First-principles data

Within SevenNet-0 (machine-learned potential), ScInGa2O6 in P-3m1, #164 is found to have an E_form of -2.24 eV per atom.

Within WC, Co4SiGe3 in Pm (remark: doubtful: it includes the strain energy of another functional's geometry) is found to have an E_form of -0.34 eV per atom.

Within PBEsol, an atomically thin sheet of HfPbPBr is found to have an E_form of -0.67 eV per atom.

MnSeO4 in Cmcm, #63 (ferromagnetic) was studied in MS2 (remark: doubtful: it includes the strain energy of another functional's geometry), where its E_form equals -1.11 eV per atom.

MgCoO2 in P4/mmm was studied in PBEsol, where its E_form equals -1.56 eV per atom.

Within PW91, Co3PdGeSi3 in R3, #146 (remark: doubtful: it includes the strain energy of another functional's geometry) is found to have an E_form of -0.34 eV per atom.

HfTiZr2O8 in C222 was studied in LDA (remark: doubtful: it includes the strain energy of another functional's geometry), where its E_form equals -3.73 eV per atom.

Within rSCAN, YSc4GaN6 in P4mm, #99 (remark: doubtful: it includes the strain energy of another functional's geometry) is found to have an E_form of -1.75 eV per atom.